DFT results

Mg3TaN3 (Cmcm) (-2% biaxial strain in the (100) plane) was studied in DFT-PBEsol, where its softest optical mode frequency at q = 0 (negative if unstable) equals -25.50 cm⁻¹.